Calculated properties

## rhombohedral ZnSi in R-3m, No. 166
hybrid DFT (HSE06) results
remark: doubtful: it relaxed to a cell whose proportions differ from the given one's by over 8%; without LO-TO splitting
maximum zone-center phonon frequency (no LO-TO splitting): 251 cm^-1

## rhombohedral BaLa2Ni in R3m, No. 160
hybrid DFT (HSE06) results
lowest optical-branch frequency at the BZ center (negative for an imaginary mode): 25.97 cm^-1